First-principles data

- Ge6SeTe5 [Cm], +2% biaxial strain in the (001) plane: DFT-r2SCAN electron band mass 0.25 mₑ
- Al2GaInSb4 [Pmm2]: DFT-r2SCAN electron band mass 0.14 mₑ
- GeO8Zr3 [P-4m2]: DFT-PBE electron band mass 0.37 mₑ
- O3-sodium cobalt oxide [R-3m], at 10 GPa: SCAN (remark: doubtful) electron band mass 1.22 mₑ
- Sn2Ge2SSe3 [Pm]: revPBE electron band mass 0.30 mₑ
- O5SnW [I4mm]: DFT-PBE electron band mass 1.38 mₑ
- O6PbSrTi2 [Imm2]: LDA+U electron band mass 0.84 mₑ
- Cl8HgRb4Zn [Pm]: DFT-PBEsol electron band mass 0.76 mₑ